Calculated properties

We ran r²SCAN on YTa(PO4)2(SO4) (space group Cc) and found that its number of 3p electrons per sulfur atom in filled states is 1.2, its sulfur 3p band centre (filled states only, valence band top at zero) is -6.99 eV, its number of 2p electrons per oxygen atom in filled states is 4.9 and its oxygen 2p band centre (filled states only, valence band top at zero) is -3.17 eV.
We ran r²SCAN on orthorhombic Pd2AgAs (space group Cmcm) and found that its number of 4p electrons per arsenic atom in filled states is 3.5 and its occupied As 4p band centre relative to E_F is -4.94 eV.
When tetragonal LiTaH4 (space group P4/mmm) is calculated with r²SCAN, the number of 5d electrons per tantalum atom in filled states is 4.1, the occupied Ta 5d band centre relative to E_F is -3.44 eV, the number of 1s electrons per hydrogen atom in filled states is 1.2 and the occupied H 1s band centre relative to E_F is -5.52 eV.
We ran r²SCAN on monoclinic LaY2NpO8 (space group P2/m) and found that its number of 6d electrons per neptunium atom in filled states is 1.5, its neptunium 6d band centre (filled states only, valence band top at zero) is -4.48 eV, its number of 5f electrons per neptunium atom in filled states is 3.5, its neptunium 5f band centre (filled states only, valence band top at zero) is -2.74 eV, its number of 2p electrons per oxygen atom in filled states is 4.7 and its oxygen 2p band centre (filled states only, valence band top at zero) is -2.58 eV.
When orthorhombic BaZr4N6 (space group Cmcm) is calculated with r²SCAN, the number of 5p electrons per barium atom in filled states is 5.9, the barium 5p band centre (filled states only, valence band top at zero) is -11.39 eV, the number of 4d electrons per zirconium atom in filled states is 2.1, the zirconium 4d band centre (filled states only, valence band top at zero) is -2.95 eV, the number of 2p electrons per nitrogen atom in filled states is 4.2 and the nitrogen 2p band centre (filled states only, valence band top at zero) is -2.34 eV.
When tetragonal CsCu4Se3 (space group P4/mmm) is calculated with r²SCAN, the number of 5p electrons per cesium atom in filled states is 6.0, the occupied Cs 5p band centre relative to E_F is -9.20 eV, the number of 3d electrons per copper atom in filled states is 9.8, the occupied Cu 3d band centre relative to E_F is -2.26 eV, the number of 4p electrons per selenium atom in filled states is 5.0 and the occupied Se 4p band centre relative to E_F is -3.69 eV.
We ran r2SCAN+rVV10 on trigonal Nb3SeBr6Cl (space group P3m1) and found that its number of 3p electrons per chlorine atom in filled states is 5.4 and its chlorine 3p band centre (filled states only, valence band top at zero) is -4.09 eV.
We ran r2SCAN+rVV10 on CoPd2Te6 (space group C2/m) and found that its number of 5p electrons per tellurium atom in filled states is 4.1 and its occupied Te 5p band centre relative to E_F is -3.45 eV.
We ran r²SCAN on Si7C (space group P-43m) and found that its number of 3p electrons per silicon atom in filled states is 2.7, its occupied Si 3p band centre relative to E_F is -4.10 eV, its number of 2p electrons per carbon atom in filled states is 3.5 and its occupied C 2p band centre relative to E_F is -4.99 eV.
We ran r²SCAN on orthorhombic Ag6Zn5In (space group Cmmm) and found that its number of 5p electrons per indium atom in filled states is 3.2 and its occupied In 5p band centre relative to E_F is -3.44 eV.
We ran r²SCAN on hexagonal Ba12Cl5F19 (space group P-62m) and found that its number of 5p electrons per barium atom in filled states is 5.9, its barium 5p band centre (filled states only, valence band top at zero) is -9.15 eV, its number of 3p electrons per chlorine atom in filled states is 5.8, its chlorine 3p band centre (filled states only, valence band top at zero) is -0.44 eV, its number of 2p electrons per fluorine atom in filled states is 5.8 and its fluorine 2p band centre (filled states only, valence band top at zero) is -1.56 eV.
We ran r²SCAN on tetragonal Y3Pd7Ge2 (space group I4/mmm) and found that its number of 4d electrons per yttrium atom in filled states is 1.9, its occupied Y 4d band centre relative to E_F is -2.71 eV, its number of 4d electrons per palladium atom in filled states is 9.3, its occupied Pd 4d band centre relative to E_F is -3.19 eV, its number of 4s electrons per germanium atom in filled states is 1.4 and its occupied Ge 4s band centre relative to E_F is -9.45 eV.
When C13H17NO3SSe2 (space group P-1) is calculated with r2SCAN+rVV10, the number of 2p electrons per nitrogen atom in filled states is 3.8, the nitrogen 2p band centre (filled states only, valence band top at zero) is -5.77 eV, the number of 4p electrons per selenium atom in filled states is 4.0, the selenium 4p band centre (filled states only, valence band top at zero) is -2.55 eV, the number of 3p electrons per sulfur atom in filled states is 1.5 and the sulfur 3p band centre (filled states only, valence band top at zero) is -8.35 eV.
We ran r2SCAN+rVV10 on cubic Hg3Te2Cl2 (space group I213) and found that its number of 5d electrons per mercury atom in filled states is 9.9, its mercury 5d band centre (filled states only, valence band top at zero) is -5.70 eV, its number of 5s electrons per tellurium atom in filled states is 1.9, its tellurium 5s band centre (filled states only, valence band top at zero) is -10.44 eV, its number of 5p electrons per tellurium atom in filled states is 4.5 and its tellurium 5p band centre (filled states only, valence band top at zero) is -1.71 eV.
We ran r²SCAN on RbCoPaS3 (space group Cmcm) and found that its number of 4p electrons per rubidium atom in filled states is 6.0, its occupied Rb 4p band centre relative to E_F is -12.08 eV, its number of 3d electrons per cobalt atom in filled states is 7.7, its occupied Co 3d band centre relative to E_F is -2.46 eV, its number of 6d electrons per protactinium atom in filled states is 2.8 and its number of 5f electrons per protactinium atom in filled states is 1.8.
We ran r2SCAN+rVV10 on orthorhombic Sc3ZrSb4 (space group Cmmm) and found that its number of 5p electrons per antimony atom in filled states is 3.9 and its occupied Sb 5p band centre relative to E_F is -3.03 eV.
When tetragonal Ra2PoO4 (space group I4/mmm) is calculated with r²SCAN, the number of 6p electrons per polonium atom in filled states is 1.7, the polonium 6p band centre (filled states only, valence band top at zero) is -5.96 eV, the number of 2p electrons per oxygen atom in filled states is 5.1 and the oxygen 2p band centre (filled states only, valence band top at zero) is -3.55 eV.
When orthorhombic Nb12PtZn3 (space group Pmmm) is calculated with r²SCAN, the number of 4d electrons per niobium atom in filled states is 4.4, the occupied Nb 4d band centre relative to E_F is -1.98 eV, the number of 5d electrons per platinum atom in filled states is 8.7, the occupied Pt 5d band centre relative to E_F is -4.52 eV, the number of 3d electrons per zinc atom in filled states is 9.9 and the occupied Zn 3d band centre relative to E_F is -7.11 eV.
When CsNiO2 (space group C2/m) is calculated with r2SCAN+U, the number of 5p electrons per cesium atom in filled states is 5.9, the cesium 5p band centre (filled states only, valence band top at zero) is -7.23 eV, the number of 3d electrons per nickel atom in filled states is 8.1, the nickel 3d band centre (filled states only, valence band top at zero) is -2.96 eV, the number of 2p electrons per oxygen atom in filled states is 5.0 and the oxygen 2p band centre (filled states only, valence band top at zero) is -2.15 eV.
When monoclinic TlCrBr4 (space group C2/c) is calculated with r2SCAN+U+rVV10, the number of 6s electrons per thallium atom in filled states is 2.0, the thallium 6s band centre (filled states only, valence band top at zero) is -3.81 eV, the number of 6p electrons per thallium atom in filled states is 0.8, the number of 3d electrons per chromium atom in filled states is 4.5, the chromium 3d band centre (filled states only, valence band top at zero) is -2.58 eV and the number of 4p electrons per bromine atom in filled states is 5.4.
When hexagonal Sc3Pd2PtIn3 (space group P-62m) is calculated with r²SCAN, the number of 5s electrons per indium atom in filled states is 1.2, the occupied In 5s band centre relative to E_F is -5.94 eV, the number of 5p electrons per indium atom in filled states is 2.4 and the occupied In 5p band centre relative to E_F is -2.66 eV.
When hexagonal AlTi4N2S (space group P-6m2) is calculated with r²SCAN, the number of 3p electrons per aluminum atom in filled states is 2.3, the occupied Al 3p band centre relative to E_F is -2.89 eV, the number of 3d electrons per titanium atom in filled states is 2.7, the occupied Ti 3d band centre relative to E_F is -2.94 eV, the number of 2p electrons per nitrogen atom in filled states is 4.1 and the occupied N 2p band centre relative to E_F is -5.70 eV.
We ran r²SCAN on monoclinic Hf3TaB4 (space group Pm) and found that its number of 5d electrons per hafnium atom in filled states is 3.0, its occupied Hf 5d band centre relative to E_F is -2.43 eV, its number of 5d electrons per tantalum atom in filled states is 3.8, its occupied Ta 5d band centre relative to E_F is -2.49 eV, its number of 2p electrons per boron atom in filled states is 2.6 and its occupied B 2p band centre relative to E_F is -3.61 eV.
When monoclinic Co7Ir3 (space group C2/m) is calculated with r²SCAN, the number of 3d electrons per cobalt atom in filled states is 7.7, the occupied Co 3d band centre relative to E_F is -2.99 eV, the number of 5d electrons per iridium atom in filled states is 8.1 and the occupied Ir 5d band centre relative to E_F is -3.50 eV.
We ran r2SCAN+rVV10 on K3Bi3PuS8 (space group R-3m) and found that its number of 5f electrons per plutonium atom in filled states is 5.1, its plutonium 5f band centre (filled states only, valence band top at zero) is -1.02 eV, its number of 3p electrons per sulfur atom in filled states is 4.8 and its sulfur 3p band centre (filled states only, valence band top at zero) is -1.82 eV.
We ran r2SCAN+U on monoclinic MgNi(TeO3)2 (space group C2/c) and found that its number of 3d electrons per nickel atom in filled states is 8.2, its nickel 3d band centre (filled states only, valence band top at zero) is -3.04 eV, its number of 5s electrons per tellurium atom in filled states is 1.4, its tellurium 5s band centre (filled states only, valence band top at zero) is -8.53 eV, its number of 5p electrons per tellurium atom in filled states is 1.9 and its tellurium 5p band centre (filled states only, valence band top at zero) is -4.61 eV.
We ran r2SCAN+rVV10 on triclinic C12H15NO4 (space group P-1) and found that its number of 2p electrons per nitrogen atom in filled states is 1.9 and its nitrogen 2p band centre (filled states only, valence band top at zero) is -8.60 eV.
We ran r²SCAN on orthorhombic La3Ga2Si (space group Pnma) and found that its number of 4p electrons per gallium atom in filled states is 2.2, its occupied Ga 4p band centre relative to E_F is -1.59 eV, its number of 3p electrons per silicon atom in filled states is 2.8 and its occupied Si 3p band centre relative to E_F is -2.71 eV.
We ran r2SCAN+rVV10 on K3RuCl6 (space group P21/c) and found that its number of 3p electrons per potassium atom in filled states is 6.0, its potassium 3p band centre (filled states only, valence band top at zero) is -13.05 eV, its number of 4d electrons per ruthenium atom in filled states is 6.5, its ruthenium 4d band centre (filled states only, valence band top at zero) is -2.38 eV, its number of 3p electrons per chlorine atom in filled states is 5.6 and its chlorine 3p band centre (filled states only, valence band top at zero) is -3.15 eV.
We ran r²SCAN on orthorhombic Y2IrGe6 (space group Cmce) and found that its number of 4p electrons per germanium atom in filled states is 2.8 and its occupied Ge 4p band centre relative to E_F is -3.45 eV.
We ran r2SCAN+U on monoclinic BiCrBO5 (space group C2/c) and found that its number of 6s electrons per bismuth atom in filled states is 1.8, its occupied Bi 6s band centre relative to E_F is -8.65 eV, its number of 6p electrons per bismuth atom in filled states is 1.2, its occupied Bi 6p band centre relative to E_F is -4.72 eV, its number of 3d electrons per chromium atom in filled states is 4.0 and its occupied Cr 3d band centre relative to E_F is -3.50 eV.
We ran r2SCAN+U+rVV10 on triclinic Mo(SO4)2 (space group P-1) and found that its number of 4d electrons per molybdenum atom in filled states is 3.7, its molybdenum 4d band centre (filled states only, valence band top at zero) is -3.64 eV, its number of 3p electrons per sulfur atom in filled states is 1.3, its sulfur 3p band centre (filled states only, valence band top at zero) is -6.95 eV, its number of 2p electrons per oxygen atom in filled states is 4.8 and its oxygen 2p band centre (filled states only, valence band top at zero) is -3.76 eV.